{"formula": "W_1 on Mo(110)", "xc": "r²SCAN+rVV10", "nearest-neighbor Mo distance at the lowest-energy site [Å]": 2.41, "zad − z_top(clean) at the lowest-energy site [Å]": 1.81, "Bader charge at the preferred adsorption site [e]": -0.21, "adatom local spin magnetic moment, magnitude, by Hirshfeld analysis at the energetically most favorable site [Bohr magnetons]": 0.00}